Simulation summary

HSE06 predicts that a neutral Ni vacancy in HfNi4Au [F-43m] (24-atom cell, from the pure elements) (remark: doubtful: it includes the strain energy of another functional's geometry) has an E_f of 1.4 eV.
HSE06 gives a neutral Pb-on-Zn antisite defect in La₅ZnPb₃ [P6₃/mcm] (36-atom cell, μ_i = μ_i(pure element)) (remark: doubtful: it includes the strain energy of another functional's geometry) an E_f of -0.8 eV.
r²SCAN+rVV10 predicts that the neutral Mo vacancy (site 2 of 2) in W₅Mo₃ [P4/mmm] (32-atom simulation cell, Mo-rich chemical potentials) has an E_f of 4.0 eV.
HSE06 predicts that a neutral Al-on-In antisite defect (site 2 of 2) in In₆AlSb₇ [R3] (42-atom cell, μ_i = μ_i(pure element)) (remark: doubtful: it includes the strain energy of another functional's geometry) has an E_f of 0.0 eV.